DFT results

The (110) facet of tetragonal SrSiAs₂ in I-42d (slab thickness = 12.6 Å) was studied in LDA, where its electron affinity equals 3.3 eV.

The (010) facet of orthorhombic KCNS in Pbcm (slab thickness = 9.9 Å) was studied in PBEsol, where its electron affinity equals 1.8 eV.